Calculated properties

We ran PBEsol on InBi₃Ta₄O₁₆ in P1 and found that its ω_max(Γ) of the simulation cell is 879.4 cm^-1. We ran DD-RSH-CAM on Mg2Sc2S2Se3 in P-3m1 (on the lattice of Mg2Ga2S2Se3) and found that its calculated bandgap energy is 2.14 eV. When ordered InSb₀.₅As₀.₅ in P4̄m2 is calculated with PET-MAD-S 1.6+D3(BJ) (machine-learned potential), the directionally averaged lattice thermal conductivity κL at 300 K is 12.61 W/m-K, the κ_lat ⊥ c at 300 K is 12.83 W/m-K, the κL,c(300 K) is 12.16 W/m-K and the isotropic average of the lattice thermal conductivity tensor at 300 K in the absence of isotopic disorder is 12.65 W/m-K. We ran r2SCAN on AgCdICl₂ in Cm (remark: doubtful) and found that its direction-averaged hole mass mh (harmonic mean) is 0.919 m₀. We ran PBEsol on Fe₅Ga in Cmmm (-0.8% biaxial strain in the (001) plane) and found that its net magnetic moment μ is 1.77 Bohr magnetons per atom. When ZrIr₂Zn in P4/mmm is calculated with SevenNet-0 (machine-learned potential), the formation enthalpy is -0.59 eV atom⁻¹. When ordered Cu₃In₀.₅Ga₀.₅ in P6̄m2 is calculated with r2SCAN+SOC, the formation enthalpy is -0.04 eV atom⁻¹. We ran PET-OMat-S (machine-learned potential) on PtAg₅ in P6̄2m and found that its mean atomic volume is 17.3 Å³/atom. When TiPd₄ in I4/m is calculated with PBEsol, the elastic stiffness c33 is 249.4 GPa, the elastic stiffness c44 is 98.83 GPa, the isotropically averaged Drude plasma energy is 2.723 eV, the intraband plasma frequency ωp (E ∥ ab) is 2.682 eV, the Drude plasma frequency for light polarized along c is 2.803 eV and the ρ0λ averaged over transport directions is 14.51 10⁻¹⁶ Ω m². We ran MACE-MPA-0 (machine-learned potential) on Ru₅Pt₃ in Amm2 and found that its Voigt–Reuss–Hill shear modulus is 145.5 GPa, its polycrystalline Young's modulus (Hill) is 377.1 GPa, its ν (Hill average) is 0.296, its longitudinal wave speed cL in a polycrystal is 5.634 km s⁻¹, its S-wave velocity of the polycrystalline material is 3.034 km s⁻¹ and its Debye temperature from elastic wave velocities is 415.2 K. When Ti2Co in I4/mmm (at 2 GPa) is calculated with r2SCAN+SOC, the D(E) averaged from about 0.2 eV below to about 0.2 eV above EF is 0.759 states/eV per atom, the highest spin magnetic moment among all atomic sites is 1.206 μ_B and the maximum magnitude of the site-projected orbital moment is 0.037 μ_B. When ordered In₀.₅Ga₀.₅YN₂ in R3m (+3.6% uniaxial strain along [11-20], other dimensions held) is calculated with PET-OMAD-S+D3(BJ) (machine-learned potential), the total energy per atom referenced to zero strain is 11.57 meV/atom and the stress along the uniaxial loading direction (positive for tension) is 6.428 GPa. When SnVAsO₆ in P312 is calculated with BLYP (remark: not the ground state), the D(E) averaged from about 0.2 eV below to about 0.2 eV above EF is 0.403 states/eV per atom, the spin polarization P close to the Fermi level is 93.03 % and the highest spin magnetic moment among all atomic sites is 1.315 μ_B. When TaPt2 in I4/mmm is calculated with r2SCAN, the density ρ is 19.57 g/cm^3, the average nearest-neighbor distance ⟨dNN⟩ is 2.739 Å and the average distance from Ta to its 10 nearest neighbors is 2.777 Å. We ran r2SCAN on Sr₅Ga in P4/mmm and found that its formation enthalpy is -0.13 eV atom⁻¹. When NiSi2 in Fm-3m is calculated with GFN1-xTB (tight binding) (remark: without LO-TO splitting), the highest Γ-point phonon frequency is 185 cm^-1. When AuF in I4/mmm is calculated with v2-sregTM, the D(E) averaged from about 0.2 eV below to about 0.2 eV above EF is 1.007 states/eV per atom and the avg. Fermi velocity vF is 1.873 10⁵ m/s. We ran r2SCAN on As₂SiO₅ in Cmc2₁ and found that its low-frequency dielectric constant is 9.3. We ran rev-vdW-DF2 on Sr2Ru4Si2AsP in Amm2 and found that its mean atomic volume is 18.3 Å³/atom. We ran PBEsol on TaNb2W3 in P2/m and found that its calculated bandgap energy is 0.00 eV. We ran PET-MAD-S 1.6 (machine-learned potential) on ordered Al₀.₂₅Ga₀.₇₅N in P4̄3m and found that its formation energy referenced to the F4̄3m phases of AlN and GaN is -0.437 meV/atom. When Ti2ZnGe3 in Amm2 (+1% biaxial strain in the (100) plane) is calculated with r2SCAN+SOC, the mean atomic volume is 15.9 Å³/atom. We ran r2SCAN on Pt₄Pd₆LiAg in I4/mmm and found that its D(E) averaged from about 0.4 eV below to about 0.4 eV above EF is 1.210 states/eV per atom. We ran PBEsol on Zr₂PdSi₂ in Immm and found that its Debye temperature from elastic wave velocities is 490.3 K.